Simulation summary

According to r²SCAN+rVV10, Sn2SbTe (P4/nmm, tetragonal) has a density of 6.78 g/cm³, a decomposition energy ΔEd (compound minus competing phases) of 20 meV atom⁻¹, a cohesive energy (E_coh) of 3.19 eV/atom and an electronic density of states at the Fermi level N(EF) of 0.35 per eV per atom. According to DFT (r2SCAN), KTi2As2O (I4/mcm, tetragonal) has a density of 4.08 g/cm³, a decomposition energy ΔEd (compound minus competing phases) of 5 meV atom⁻¹, a cohesive energy (E_coh) of 4.68 eV/atom and an electronic density of states at the Fermi level N(EF) of 0.46 per eV per atom.